Relaxed structures from a DFT study of Al3Sc (Pm-3m); L12 structure, in biaxial tension in (100)

They can include metastable forms, forms that only their symmetry keeps from distorting, and reference structures, such as a clean host or a free molecule. Many lattices were held, and may come from another functional.

The crystal (Al3Sc), relaxed in r2SCAN with its biaxial tensile strain held at 0.8% and its other strains free:
{"group": "P4/mmm", "cell": {"a": 4.115, "c": 4.07}, "sites": [["Al", "1c", 0.5, 0.5, 0], ["Al", "2e", 0, 0.5, 0.5], ["Sc", "1a", 0, 0, 0]]}

The crystal (Al3Sc), relaxed in r2SCAN with its biaxial tensile strain held at 2% and its other strains free:
{"group": "P4/mmm", "cell": {"a": 4.164, "c": 4.051}, "sites": [["Al", "1c", 0.5, 0.5, 0], ["Al", "2e", 0, 0.5, 0.5], ["Sc", "1a", 0, 0, 0]]}

The crystal (Al3Sc), relaxed in r2SCAN with its biaxial tensile strain held at 4% and its other strains free:
{"group": "P4/mmm", "cell": {"a": 4.246, "c": 4.015}, "sites": [["Al", "1c", 0.5, 0.5, 0], ["Al", "2e", 0, 0.5, 0.5], ["Sc", "1a", 0, 0, 0]]}

The crystal (Al3Sc), relaxed in r2SCAN with its biaxial tensile strain held at 6% and its other strains free:
{"group": "P4/mmm", "cell": {"a": 4.328, "c": 3.973}, "sites": [["Al", "1c", 0.5, 0.5, 0], ["Al", "2e", 0, 0.5, 0.5], ["Sc", "1a", 0, 0, 0]]}

The crystal (Al3Sc), relaxed in r2SCAN with its biaxial tensile strain held at 8% and its other strains free:
{"group": "P4/mmm", "cell": {"a": 4.409, "c": 3.922}, "sites": [["Al", "1c", 0.5, 0.5, 0], ["Al", "2e", 0, 0.5, 0.5], ["Sc", "1a", 0, 0, 0]]}

The crystal (Al3Sc), relaxed in r2SCAN with its biaxial tensile strain held at 12% and its other strains free:
{"group": "P4/mmm", "cell": {"a": 4.573, "c": 3.593}, "sites": [["Al", "1c", 0.5, 0.5, 0], ["Al", "2e", 0, 0.5, 0.5], ["Sc", "1a", 0, 0, 0]]}

The crystal (Al3Sc), relaxed in r2SCAN with its biaxial tensile strain held at 11% and its other strains free:
{"group": "P4/mmm", "cell": {"a": 4.532, "c": 3.704}, "sites": [["Al", "1c", 0.5, 0.5, 0], ["Al", "2e", 0, 0.5, 0.5], ["Sc", "1a", 0, 0, 0]]}

The crystal (Al3Sc), relaxed in r2SCAN with its biaxial tensile strain held at 10.5% and its other strains free:
{"group": "P4/mmm", "cell": {"a": 4.511, "c": 3.825}, "sites": [["Al", "1c", 0.5, 0.5, 0], ["Al", "2e", 0, 0.5, 0.5], ["Sc", "1a", 0, 0, 0]]}

The crystal (Al3Sc), relaxed in r2SCAN with its biaxial tensile strain held at 10% and its other strains free:
{"group": "P4/mmm", "cell": {"a": 4.491, "c": 3.851}, "sites": [["Al", "1c", 0.5, 0.5, 0], ["Al", "2e", 0, 0.5, 0.5], ["Sc", "1a", 0, 0, 0]]}

The crystal (Al3Sc), relaxed in PBEsol with its biaxial tensile strain held at 0.8% and its other strains free:
{"group": "P4/mmm", "cell": {"a": 4.105, "c": 4.06}, "sites": [["Al", "1c", 0.5, 0.5, 0], ["Al", "2e", 0, 0.5, 0.5], ["Sc", "1a", 0, 0, 0]]}

The crystal (Al3Sc), relaxed in PBEsol with its biaxial tensile strain held at 2% and its other strains free:
{"group": "P4/mmm", "cell": {"a": 4.154, "c": 4.039}, "sites": [["Al", "1c", 0.5, 0.5, 0], ["Al", "2e", 0, 0.5, 0.5], ["Sc", "1a", 0, 0, 0]]}

The crystal (Al3Sc), relaxed in PBEsol with its biaxial tensile strain held at 4% and its other strains free:
{"group": "P4/mmm", "cell": {"a": 4.236, "c": 4.001}, "sites": [["Al", "1c", 0.5, 0.5, 0], ["Al", "2e", 0, 0.5, 0.5], ["Sc", "1a", 0, 0, 0]]}

The crystal (Al3Sc), relaxed in PBEsol with its biaxial tensile strain held at 6% and its other strains free:
{"group": "P4/mmm", "cell": {"a": 4.317, "c": 3.955}, "sites": [["Al", "1c", 0.5, 0.5, 0], ["Al", "2e", 0, 0.5, 0.5], ["Sc", "1a", 0, 0, 0]]}

The crystal (Al3Sc), relaxed in PBEsol with its biaxial tensile strain held at 8% and its other strains free:
{"group": "P4/mmm", "cell": {"a": 4.398, "c": 3.903}, "sites": [["Al", "1c", 0.5, 0.5, 0], ["Al", "2e", 0, 0.5, 0.5], ["Sc", "1a", 0, 0, 0]]}

The crystal (Al3Sc), relaxed in PBEsol with its biaxial tensile strain held at 10% and its other strains free:
{"group": "P4/mmm", "cell": {"a": 4.48, "c": 3.828}, "sites": [["Al", "1c", 0.5, 0.5, 0], ["Al", "2e", 0, 0.5, 0.5], ["Sc", "1a", 0, 0, 0]]}

The crystal (Al3Sc), relaxed in PBEsol with its biaxial tensile strain held at 9% and its other strains free:
{"group": "P4/mmm", "cell": {"a": 4.439, "c": 3.867}, "sites": [["Al", "1c", 0.5, 0.5, 0], ["Al", "2e", 0, 0.5, 0.5], ["Sc", "1a", 0, 0, 0]]}

The crystal (Al3Sc), relaxed in PBEsol with its biaxial tensile strain held at 12% and its other strains free:
{"group": "P4/mmm", "cell": {"a": 4.561, "c": 3.592}, "sites": [["Al", "1c", 0.5, 0.5, 0], ["Al", "2e", 0, 0.5, 0.5], ["Sc", "1a", 0, 0, 0]]}

The crystal (Al3Sc), relaxed in PBEsol with its biaxial tensile strain held at 11% and its other strains free:
{"group": "P4/mmm", "cell": {"a": 4.521, "c": 3.695}, "sites": [["Al", "1c", 0.5, 0.5, 0], ["Al", "2e", 0, 0.5, 0.5], ["Sc", "1a", 0, 0, 0]]}

The crystal (Al3Sc), relaxed in PBEsol with its biaxial tensile strain held at 10.5% and its other strains free:
{"group": "P4/mmm", "cell": {"a": 4.5, "c": 3.779}, "sites": [["Al", "1c", 0.5, 0.5, 0], ["Al", "2e", 0, 0.5, 0.5], ["Sc", "1a", 0, 0, 0]]}

The crystal (Al3Sc), relaxed in PBEsol with its biaxial tensile strain held at 10.25% and its other strains free:
{"group": "P4/mmm", "cell": {"a": 4.49, "c": 3.811}, "sites": [["Al", "1c", 0.5, 0.5, 0], ["Al", "2e", 0, 0.5, 0.5], ["Sc", "1a", 0, 0, 0]]}

The crystal (Al3Sc), relaxed in PBEsol with its biaxial tensile strain held at 9.63% and its other strains free:
{"group": "P4/mmm", "cell": {"a": 4.465, "c": 3.845}, "sites": [["Al", "1c", 0.5, 0.5, 0], ["Al", "2e", 0, 0.5, 0.5], ["Sc", "1a", 0, 0, 0]]}

The crystal (Al3Sc), relaxed in RPBE with its biaxial tensile strain held at 0.8% and its other strains free:
{"group": "P4/mmm", "cell": {"a": 4.169, "c": 4.123}, "sites": [["Al", "1c", 0.5, 0.5, 0], ["Al", "2e", 0, 0.5, 0.5], ["Sc", "1a", 0, 0, 0]]}

The crystal (Al3Sc), relaxed in RPBE with its biaxial tensile strain held at 2% and its other strains free:
{"group": "P4/mmm", "cell": {"a": 4.218, "c": 4.102}, "sites": [["Al", "1c", 0.5, 0.5, 0], ["Al", "2e", 0, 0.5, 0.5], ["Sc", "1a", 0, 0, 0]]}

The crystal (Al3Sc), relaxed in RPBE with its biaxial tensile strain held at 4% and its other strains free:
{"group": "P4/mmm", "cell": {"a": 4.301, "c": 4.063}, "sites": [["Al", "1c", 0.5, 0.5, 0], ["Al", "2e", 0, 0.5, 0.5], ["Sc", "1a", 0, 0, 0]]}

The crystal (Al3Sc), relaxed in RPBE with its biaxial tensile strain held at 6% and its other strains free:
{"group": "P4/mmm", "cell": {"a": 4.384, "c": 4.02}, "sites": [["Al", "1c", 0.5, 0.5, 0], ["Al", "2e", 0, 0.5, 0.5], ["Sc", "1a", 0, 0, 0]]}

The crystal (Al3Sc), relaxed in RPBE with its biaxial tensile strain held at 8% and its other strains free:
{"group": "P4/mmm", "cell": {"a": 4.467, "c": 3.964}, "sites": [["Al", "1c", 0.5, 0.5, 0], ["Al", "2e", 0, 0.5, 0.5], ["Sc", "1a", 0, 0, 0]]}

The crystal (Al3Sc), relaxed in RPBE with its biaxial tensile strain held at 12% and its other strains free:
{"group": "P4/mmm", "cell": {"a": 4.632, "c": 3.656}, "sites": [["Al", "1c", 0.5, 0.5, 0], ["Al", "2e", 0, 0.5, 0.5], ["Sc", "1a", 0, 0, 0]]}

The crystal (Al3Sc), relaxed in RPBE with its biaxial tensile strain held at 11% and its other strains free:
{"group": "P4/mmm", "cell": {"a": 4.591, "c": 3.761}, "sites": [["Al", "1c", 0.5, 0.5, 0], ["Al", "2e", 0, 0.5, 0.5], ["Sc", "1a", 0, 0, 0]]}

The crystal (Al3Sc), relaxed in RPBE with its biaxial tensile strain held at 10.5% and its other strains free:
{"group": "P4/mmm", "cell": {"a": 4.57, "c": 3.85}, "sites": [["Al", "1c", 0.5, 0.5, 0], ["Al", "2e", 0, 0.5, 0.5], ["Sc", "1a", 0, 0, 0]]}

The crystal (Al3Sc), relaxed in RPBE with its biaxial tensile strain held at 10.25% and its other strains free:
{"group": "P4/mmm", "cell": {"a": 4.56, "c": 3.875}, "sites": [["Al", "1c", 0.5, 0.5, 0], ["Al", "2e", 0, 0.5, 0.5], ["Sc", "1a", 0, 0, 0]]}

The crystal (Al3Sc), relaxed in RPBE with its biaxial tensile strain held at 9.42% and its other strains free:
{"group": "P4/mmm", "cell": {"a": 4.525, "c": 3.913}, "sites": [["Al", "1c", 0.5, 0.5, 0], ["Al", "2e", 0, 0.5, 0.5], ["Sc", "1a", 0, 0, 0]]}

The crystal (Al3Sc), relaxed in RPBE with its biaxial tensile strain held at 10% and its other strains free:
{"group": "P4/mmm", "cell": {"a": 4.549, "c": 3.89}, "sites": [["Al", "1c", 0.5, 0.5, 0], ["Al", "2e", 0, 0.5, 0.5], ["Sc", "1a", 0, 0, 0]]}
